Computed values

rev-vdW-DF2 run on gaseous Y(thd)3(C7H10N2) (C7H10N2 has SMILES CN(C)c1ccncc1), from the crystal with space group P21, 2 formula units per primitive cell, hypothetical packing copied from the Tb analogue finished: permanent electric dipole moment (μ) = 7.50 D, average Y-O bond distance = 2.280 Å, average Y-N bond distance = 2.524 Å
rev-vdW-DF2 run on HfH(cyclo[CCHCHCHCH])Cp(NH) adsorbed on Hf/N-terminated HfN(100) finished: r_max(C–C), adsorbate-internal bonds = 1.46 Å, internal Hf-H bond length of the adsorbate = 2.05 Å, internal Hf-N bond length of the adsorbate = 2.06 Å
DFT-r2SCAN run on AlSb (space group F-43m), in shear on (111) along [1-10], other stresses relaxed finished: separation of the aluminum–antimony neighbours most extended by the load when sheared to 0% strain = 2.674 Å, separation of the aluminum–antimony neighbours most extended by the load when sheared to 1.4% strain = 2.674 Å, separation of the aluminum–antimony neighbours most extended by the load when sheared to 3.5% strain = 2.675 Å, separation of the aluminum–antimony neighbours most extended by the load when sheared to 7% strain = 2.679 Å, separation of the aluminum–antimony neighbours most extended by the load when sheared to 10.5% strain = 2.685 Å, separation of the aluminum–antimony neighbours most extended by the load when sheared to 14% strain = 2.693 Å
PBEsol on r2SCAN geometries run on Mo₃Al (space group #223), Pd substitutional on Mo, Δμi ≤ 0 and vacancy E_f ≥ 0 as the only bounds on the rich limits, no limits from other compounds (remark: not checked against measurements) finished: heat of solution of bulk palladium at the Mo-rich limit = 0.85 eV, heat of solution of bulk palladium at the Al-rich limit = 0.54 eV
DFT-r2SCAN run on amorphous oxide of Ga and Zn in the atomic ratio 2:1, Ga atom (bonded to 4 O at 1.83 to 1.89 Å), pristine, quenched model 8 (remark: such values missed their lab check; a learned potential made the glass) finished: NQCC C_Q for Ga-71 = 19.1 MHz, electric-field-gradient (EFG) asymmetry η = 0.12
optB88-vdW on rev-vdW-DF2 geometries run on bare θ-TaN(0001), ending in Ta, ordered monolayer of the thiol C4H10S (R-SH → RS* + ½ H2, R = butyl), 4.48 molecules per nm², 1 per cell (remark: not checked against measurements; noisy by about 0.05 eV) finished: work function Φ of the uncoated substrate = 5.27 eV
r2SCAN on HSE06 geometries run on 4H-SiC (space group P63mc), Os on Si's site, 4H polytype, charge +2, spin 1, on the quasi-cubic site of Si, about C3v symmetry, nucleus: C with 4 Si at 1.88 to 1.92 Å, 3.1 Å from the atom with the most spin (remark: in a test radical the isotropic part was over 25% off the all-electron value) finished: carbon-13 contact hyperfine coupling = -2.05 MHz, b(¹³C) (where A∥ = a + 2b) = 0.39 MHz
DFT-r2SCAN run on amorphous InGaZnO_x (In/Ga/Zn molar ratio 1/3/6), nearest metal to an H on metal at an O vacancy holding one H (charge +1) (remark: such values missed their lab check; a learned potential made the glass; some sites include a lasting rearrangement of the glass) finished: ⁶⁷Zn QCC magnitude (C_Q), avg. of 9 sites where the metal is Zn = 24.7 MHz, minimum absolute nuclear quadrupole coupling constant C_Q of zinc-67 among 9 sites where that atom is zinc = 13.2 MHz, greatest magnitude of C_Q = e²qQ/h for ⁶⁷Zn among 9 sites where the species is Zn = 58.2 MHz, 1σ variation over 9 Zn sites in the unsigned ⁶⁷Zn NMR quadrupolar coupling C_Q = 13.9 MHz, average absolute value of e²qQ/h (C_Q) for ⁷¹Ga at 13 such sites occupied by gallium = 16.2 MHz, min abs(C_Q) of ⁷¹Ga for 13 sites with Ga as that atom = 7.7 MHz
PBE0-D3(BJ)/SMD//B3LYP-D4 run on aqueous cleavage of the Ge-Si bond of Ge(OH)-Si at a corner of a ten-atom cage cut from silicon and capped with H, as on a (111) face, with Si elsewhere (a cluster model of SiGe) by HF2⁻, extra explicit H2O: 3, etchant: 1 mol/L, pathway: direct, no adduct (remark: this method missed its lab check; a lower path may exist; ωB97M-V's barriers for Ge and SiGe are far above those from measured etch rates) finished: free energy of activation ΔG_act (25 °C, max. rise from reactants or any prior minimum) = 150.2 kJ/mol, decadic logarithm of the Eyring–Polanyi rate per bond in s⁻¹ at 25 °C with etchant at 1 mol dm⁻³ = -13.5
DFT-PBEsol run on diffusion of the pair of substitutional B and a vacancy on Si sites along the Σ3 (111)[1-10] symmetric tilt grain boundary in fluorite NiSi2 (remark: not checked against measurements) finished: defect segregation energy, E_seg, from the NiSi₂ bulk to the boundary (negative for attraction) = 0.84 eV
DFT-r2SCAN run on ZB gallium(III) arsenide, S substitutional on As paired with a N substitutional on As, charge state +1 (remark: such values missed their lab check; one k-point can split like atoms by about 0.3 eV) finished: As 3d ΔBE (initial state, defective minus perfect crystal, 2-atom average at 3.3 Å from the defect center) = 0.27 eV, As 3d ΔBE (initial state, defective minus perfect crystal, 2-atom average at 3.4 Å from the defect center) = 0.31 eV, As 3d ΔBE (initial state, defective minus perfect crystal, 2-atom average at 4.4 Å from the defect center) = 0.18 eV, initial-state ΔBE(As 3d) vs. defect-free crystal (single atom at r = 5.2 Å from defect center) = 0.16 eV
r2SCAN+rVV10 on rev-vdW-DF2 geometries run on bare (100) surface of TiN, ordered monolayer of the alcohol C8H18O (R-OH → RO* + ½ H2, R = octyl), packing density 4.48 molecules/nm², 2 per supercell (remark: not checked against measurements) finished: per-molecule reaction energy ΔEr (from the uncoated surface and gaseous reactant, ΔEr < 0 favorable) = -2.07 eV, work function Φ of the uncoated substrate = 2.79 eV
r2SCAN molecular dynamics run on initially clean a-InGaZnO₄ carrying 3.4 HBr per square nanometre, recoil ejection of Br from the surface, outward normal impulse on an outermost bromine atom bound to 1 surface indium atom, recoil energy 4.614 eV, one trajectory in a 1.16 nm² simulation cell at 0 K (remark: the fragment may still share charge with the slab where its flight was stopped; a learned potential made the glass) finished: restoring force on Br at 16.3 fs = 1.50 eV/Å, restoring force on Br at 32.8 fs = 1.59 eV/Å, restoring force on Br at 50.8 fs = 1.38 eV/Å, restoring force on Br at 73.3 fs = 1.10 eV/Å, restoring force on Br at 97.3 fs = 0.81 eV/Å, restoring force on Br at 124.3 fs = 0.54 eV/Å
PBEsol ΔSCF on r2SCAN+rVV10 geometries run on Ru(0001) (clean surface), Zr atom (bonded to H, 3 N and C, and to 2 Ru of the surface) of intact adsorbed ZrCp(NMe2)3, at a coverage of 0.99/nm² (remark: its lab check passed, but had no case like this; partly dissociated, with a bond stretched by over 18%; its calibration, in a metal, may not carry over; less sure for a transition metal in a compound) finished: Zr 3d5/2 binding energy (referenced to the Fermi level, calibrated to one measured line) = 179.73 eV
HSE06 + a hydrogenic model with r2SCAN's band mass run on rock-salt PbSe (space group Fm-3m), P on Pb's site (remark: spin-orbit coupling matters here, and is left out; this method missed its lab check) finished: donor level (+/0) above Ev = 0.72 eV, donor level (+/0) below Ec = 0.00 eV
PBEsol + Kubo-Greenwood run on cobalt monosilicide (space group #198), random distribution of interstitial nitrogen, 3.1 per 100 host sites, ferromagnetic initial configuration, static lattice, directionally averaged (remark: not checked against measurements; unreliable and perhaps mostly an artifact, as the method gives even the perfect crystal a sizable resistivity; the host has few or slow carriers, so it may be off severalfold) finished: spin-resolved residual resistivity for spin aligned with the starting magnetization = 770 micro-ohm cm, single-spin-channel residual resistivity ρ0 (spin antiparallel to the initial magnetisation) = 770 micro-ohm cm
CCSD(T)//ωB97X-D3(BJ) run on the gas-phase dissociative electron attachment e⁻ + ZnCl(OAc) → ZnCl + OAc⁻ (remark: not checked against measurements) finished: thermodynamic threshold energy at 0 K = 1.40 eV
DFT-r2SCAN run on Hf₀.₅Zr₀.₅O₂:Ag (6.25 cat%) in the monoclinic P21/c phase with compensating V_O on 4.69% of sites, cell and ions relaxed to zero stress, single Hf₁₅Zr₁₅Ag₂O₆₁ SQS cell (remark: not checked against measurements) finished: orientationally averaged ε∞ = 4.68
HSE06 on r2SCAN geometries run on amorphous In-Ga oxide (In:Ga = 3:1), O atom (bonded to 4 In; 3.87 Å from the defect) at interstitial H (charge -1; as a hydroxyl; nearest metals In at 2.6 Å, In at 2.6 Å, In at 3.0 Å, In at 3.0 Å and Ga at 3.2 Å) (remark: such values missed their lab check; a learned potential made the glass; it may ionize in a larger cell; metals trap two of the electrons, and in HSE06 such forms are almost never as stable as charge +1; includes a lasting rearrangement of the glass) finished: ¹⁷O quadrupolar coupling constant C_Q = -2.93 MHz
ωB97X-D3(BJ) run on the gas-phase oxidative addition Rh(acac) + H2S → RhH(acac)(SH), acac: acetylacetonate (remark: a ground state's spin is unsure) finished: S(TS) − ΣS(isolated starting reactants) at 298 K and 1 bar for step 2 of 2 on the singlet path = -166.2 J/(mol K), zero-point correction to the barrier measured from the separated reactants for step 2 of 2 on the singlet pathway = 4.1 kJ/mol
rev-vdW-DF2 run on dimerized Ge(100)-(2×1) slab with one Ge–OH and one Ge–H bond per dimer (all Ge–OH on the same side of the row), band of the C-C stretch of CH3 bonded to C (mixed with the N-C stretch of CH3 bonded to N; N-C stretch of CH2 bonded to C and N; the 2nd highest in wavenumber of 3 such; one mode per cell) at the reacting site after the step O-H* + Hf(NEtMe)4 → O-Hf(NEtMe)3* + HNEtMe, A_cell = 1.3 nm² (remark: not checked against measurements; the product may have lower forms) finished: infrared intensity per cell for polarization perpendicular to the surface = 4.9 km/mol
PW6B95-D3(BJ)//ωB97X-D3(BJ) run on homogeneous gas reaction in which IrH(PF₃)₃ oxidatively adds N₂H₄ to afford IrH(NH₂)₂(PF₃)₃ (remark: the same calculation in ωB97M-V missed its lab check on transition metals' reaction enthalpies; a species has a lower, rearranged form; strong spin-orbit coupling is left out; a species is a high-lying triplet, not what would really form) finished: enthalpy change of the reaction at 298 K = 95.4 kJ/mol
HISS run on diamond (carbon), substitutional Cl, M_tot = 3 μ_B at q = 0, M_tot = 2 μ_B at q = -1 (remark: the spin is unsure; such values missed their lab check) finished: lattice relaxation energy in charge state 0, starting from the relaxed structure of charge state -1 = 0.47 eV, electron–phonon coupling strength (Huang–Rhys factor) in charge state 0, from the geometry of charge state -1 = 8.3, effective vibrational energy ħΩ of the charge 0 state along the 0/-1 configuration coordinate = 58 meV, lattice relaxation energy in charge state -1, starting from the relaxed structure of charge state 0 = 0.51 eV, electron–phonon coupling strength (Huang–Rhys factor) in charge state -1, from the geometry of charge state 0 = 7.9, effective vibrational energy ħΩ of the charge -1 state along the 0/-1 configuration coordinate = 64 meV
binary-encounter-Bethe (BEB) theory on G0W0 levels//ωB97X-D3(BJ) run on gaseous Hf(NEtMe)4, name: tetrakis(ethylmethylamido)hafnium (TEMAH) (remark: not checked against measurements) finished: Maxwellian electron-impact ionization rate coefficient at Te = 2 eV = 2.2e-15 m³/s, Maxwellian electron-impact ionization rate coefficient at Te = 3 eV = 1.4e-14 m³/s, Maxwellian electron-impact ionization rate coefficient at Te = 5 eV = 8e-14 m³/s, Maxwellian electron-impact ionization rate coefficient at Te = 10 eV = 3.8e-13 m³/s
r2SCAN + Kubo-Greenwood on PBEsol geometries run on molybdenum (space group #229), randomly distributed substitutional Hf on Mo sites, 12.0 defects per 100 lattice sites, static lattice, directionally averaged finished: ρ_res = 11.8 micro-ohm cm, specific residual resistivity of the defects ρ0/c = 0.98 μΩ cm per % of sites
RPBE//rev-vdW-DF2 run on reaction SiH3CH3* → SiH2CH3* + H* on Si-terminated CoSi2(111) precovered with 2.7 Me-amd per nm², 1.49 nm² cell, Me-amd: N,N'-dimethylacetamidinate (remark: the layer has a lower arrangement that the search missed; counts from the reactant's rearranged layer; the top may be too high, as its layer is in a higher form than the reactant's; the clean surface's cell may differ in width; it binds differently on the clean surface) finished: change in transition-state energy from the clean surface, with both energies relative to the gas = 1.12 eV
LAK on r2SCAN geometries run on amorphous oxide of Ga and Zn in the atomic ratio 1:5, O atom (bonded to 2 Ga and 1 Zn; to 1 Ga and 2 Zn without the defect; 3.87 Å from the defect) at interstitial H (charge -1; as a hydroxyl; nearest metals Zn at 2.4 Å, Zn at 2.6 Å, Zn at 2.7 Å, Zn at 2.7 Å and Zn at 2.7 Å) (remark: such values missed their lab check; a learned potential made the glass; metals trap two of the electrons, and in HSE06 such forms are almost never as stable as charge +1; includes a lasting rearrangement of the glass) finished: ¹⁷O quadrupolar coupling constant C_Q = 4.57 MHz
RPBE//rev-vdW-DF2 run on CHCHCHCHCHCH(ads) → CHCHCHCHCHC(ads) + H(ads) on the Pt(111) surface (remark: not checked against measurements) finished: ΔrE for separately adsorbed species = -0.01 eV
r2SCAN ΔSCF on HSE06 geometries run on SiO₂ over Si₃N₄, N atom (bonded to 2 Si at 1.63 Å with an angle of 121°; 3.8 Å from the defect's centre; 3.4 Å into the amorphous Si3N4 from the interface) at a Si dangling bond (backed by three N) with B in place of the Si (charge -2; 6.6 Å into the amorphous Si3N4 from the interface) in a stack (remark: atoms' shifts narrowly missed their lab check; one small model of the interface; its carriers may lie in a trap of the stack's own) finished: N 1s CLS vs. the same atom with the defect absent = -3.07 eV
BEEF-vdW + harmonic transition-state theory on rescaled rev-vdW-DF2 geometries and vibrations run on O diffusion into the Al/Ru-terminated RuAl(110) surface, weakest-bound atom of a 10.5 atoms/nm² O adlayer (8 per supercell), from its preferred adsorption site to its preferred subsurface site in the top 2.15 Å, others still adsorbed (remark: not checked against measurements; the saddle leads to a state with another adatom moved) finished: decadic logarithm of the 200 °C rate coefficient in s⁻¹ = -0.1, decadic logarithm of the 300 °C rate coefficient in s⁻¹ = 2.2, decadic logarithm of the 400 °C rate coefficient in s⁻¹ = 3.8
HSE06-D3(BJ)//r2SCAN+rVV10 run on OH-covered wurtzite ZnO(0001) with 5.6 bridging OH groups per nm², reaction O-H* + SiH(NMe2)3 → O-SiH(NMe2)2* + HNMe2 (first ligand exchange), lateral cell area of 1.08 nm² (remark: r2SCAN+rVV10 missed its lab check on barriers; a higher saddle may lie on the way; a more strongly bound state lies off this path; the path ends above the lowest product, and the step's own rise may be far lower; the polar slab has an unscreened field) finished: energetic span of the reaction path, desorption included (largest rise from any state to a later one) = 1.24 eV
RPBE on r2SCAN+rVV10 geometries run on a shorted capacitor of tetragonal (P4mm) PbZr0.5Ti0.5O3 (001) between Ag(001) electrodes, 16 cation planes thick, ending in (Zr,Ti)O2 below and PbO above, ordered alloy, fcc Ag strained to fit the film, single domain (remark: not checked against measurements; sensitive to the k-mesh; an interface reacted; a band edge may be pinned at the Fermi level; such voltages were far off in lab checks, mostly with the wrong sign) finished: internal bias voltage at zero displacement field (top minus bottom electron barrier height) = 0.29 V